Calculated properties

Ba2GaBi5 (I4mm), Pb substituting for Bi (12-fold site), 1 in 20 by PBEsol (remark: doubtful) → density of electronic states g(E) within roughly 0.4 eV on either side of the Fermi level 0.493 states/eV per atom
Ti₂Cl₃I₃ (Amm2) by r²SCAN+D3(BJ) (remark: doubtful: the cell's symmetry or starting geometry may have kept it from a lower structure) → largest atomic spin magnetic moment 0.003 Bohr magnetons
Zr₃Ti₂N₅ (I4/mmm), neutral Zr vacancy (site 1 of 2), 50 atoms per supercell, pure elements as reference by r²SCAN+D3(BJ)-ATM (remark: doubtful: it includes the strain energy of another functional's geometry) → ΔE_f 3.22 eV
HfAu₅Zn₄(110) slab (P4/mmm), 4.4 Å thick film by r2SCAN → E_surf 1.03 J/m2